When a struck B lattice atom in BN (boron nitride) (hexagonal BN structure, bonded to 3 N, 192-atom cell at 0 K, at r2SCAN+rVV10's lattice, kicked about 3° off [-1010], 3° from pointing at a bonded neighbour, on a line that passes 0.1 Å from the N atom 1.4 Å ahead, one trajectory after a recoil of 39.1 eV) is calculated with r2SCAN molecular dynamics, the number of B lattice sites left unoccupied is 0.00, the number of N lattice sites left unoccupied is 1, the number of displaced atoms remaining (interstitial, off-site or antisite) is 2, the like-atom replacement count is 1 and the final PKA displacement is 0.3 Å.